Calculations on CdZn5O6 (space group C2/m) with r2SCAN meta-GGA yield a length of lattice vector a of 15.98 Å, a b-axis length of 3.061 Å and a cell parameter along the c axis of 5.339 Å.

Calculations on Ag-site Mg in AgTaS₃ (space group Cmcm, No. 63) (substituted fraction x = 1/6) with r2SCAN meta-GGA yield a length of lattice vector a of 3.371 Å, a b-axis length of 13.96 Å, a cell parameter along the c axis of 7.841 Å, an avg. dopant–NN distance (2 neighbors) of 2.441 Å and a lattice volume change on a per-atom basis of -0.935 %.